a-HfO2 slab with 6.7 surface OH per nm², reaction HfI4 → HfI4* (between the inhibitors) at a full inhibitor layer of (dimethylamino)trimethylsilane (bound by SiMe3(NMe2) + H* → SiC3H9* + C2H7N; 2.5 per nm²), less one molecule per cell,, 1.19 nm² surface unit cell, gas-phase pressure of 10 Pa / transition-state theory on optB88-vdW//r²SCAN+rVV10 (remark: not checked against measurements; a higher saddle may lie on the way; a lower path may exist; from a constrained structure, not a true saddle; one patch of a glass that a learned potential made; the top may be a constrained point on the way into the layer; with estimated vibrations) / log10 of the forward rate constant from the adsorbed state (s⁻¹) at 250 °C 7.0
a-SiO2 slab with 4.1 surface OH per nm², reaction O-[C4H12NSi]* + Hf(OtBu)4 → O-Hf(OtBu)3* + [C4H12NSi]OtBu (Hf(OtBu)4 = tetrakis(tert-butoxo)hafnium) at a full inhibitor layer of bis(dimethylamino)dimethylsilane (bound by SiMe2(NMe2)2 + H* → SiC4H12N* + C2H7N; 2.1 per nm²), less one molecule per cell,, 1.45 nm² surface unit cell, gas-phase pressure of 10 Pa / transition-state theory on rev-vdW-DF2//r²SCAN+rVV10 (remark: not checked against measurements; crowded by its periodic images; from a constrained structure, not a true saddle; one patch of a glass that a learned potential made; the reference layer relaxed to a lower form; the slab has a lower form; with estimated vibrations) / log10 of the forward rate constant from the adsorbed state (s⁻¹) at 250 °C -7.9
a-Al2O3 slab with 7.2 surface OH per nm², reaction Mo(CO)6 → Mo(CO)5* + CO at a full inhibitor layer of butylphosphonic acid (bound by BuPO3H2 + OH* → PC4H10O3* + H2O; 5.4 per nm²), less one molecule per cell,, 1.11 nm² surface unit cell, gas-phase pressure of 10 Pa / transition-state theory on ωB97M-V//r²SCAN+rVV10 (remark: not checked against measurements; from a constrained structure, not a true saddle; one patch of a glass that a learned potential made; the reference layer relaxed to a lower form; the slab has a lower form; with estimated vibrations) / log10 of the forward rate constant from the adsorbed state (s⁻¹) at 250 °C -35.6
amorphous Si3N4 with 4.3 NH2 and 4.3 NH per nm², reaction N-H* + Si2Cl6 → N-SiCl3* + SiHCl3, 1.16 nm² cell, gas at 10 Pa / transition-state theory on ωB97M-V//r²SCAN+rVV10 (remark: r2SCAN+rVV10 missed its lab check on sticking probabilities; a higher saddle may lie on the way; includes a surface proton's move; its edge-sharing tetrahedra may be unusually reactive; one patch of a glass that a learned potential made; the slab has a lower form; with estimated vibrations) / log10 of the forward rate constant from the adsorbed state (s⁻¹) at 250 °C 5.4
clean tungsten (110) surface, reaction MoO2Cl2 → MoO2Cl* + Cl* at a full inhibitor layer of butanal (bound by butanal → C4H7O* + ½ H2; 4.0 per nm²), less one molecule per cell,, 1.48 nm² surface unit cell, gas-phase pressure of 10 Pa / transition-state theory on rev-vdW-DF2//r²SCAN+rVV10 (remark: not checked against measurements; an unconfirmed saddle; with estimated vibrations) / log10 of the forward rate constant from the adsorbed state (s⁻¹) at 400 °C 12.0
bare Ru(0001), reaction [C5H9O2]* + Hf(NMe2)4 → NMe2* + [C5H9O2]Hf(NMe2)3* (Hf(NMe2)4 = tetrakis(dimethylamido)hafnium) at a full inhibitor layer of pivalic acid (bound by tBuCOOH → C5H9O2* + ½ H2; 3.8 per nm²), less one molecule per cell,, 1.57 nm² cell, gas at 10 Pa / transition-state theory on optB88-vdW//r²SCAN+rVV10 (remark: not checked against measurements; with estimated vibrations) / log10 of the forward rate constant from the adsorbed state (s⁻¹) at 250 °C -11.5
clean molybdenum (110) surface, reaction Ru(tmm)(CO)3 → Ru(tmm)(CO)3* (between the inhibitors; Ru(tmm)(CO)3 = tricarbonyl(trimethylenemethane)ruthenium) at a full inhibitor layer of ethanol (bound by EtOH → C2H5O* + ½ H2; 5.9 per nm²), 1.54 nm² surface unit cell, gas-phase pressure of 10 Pa / transition-state theory on rev-vdW-DF2//r²SCAN+rVV10 (remark: not checked against measurements; from a constrained structure, not a true saddle; the inhibitors move aside, over an unknown barrier; the top may be a constrained point on the way into the layer; with estimated vibrations) / log10 of the forward rate constant from the adsorbed state (s⁻¹) at 250 °C -1.4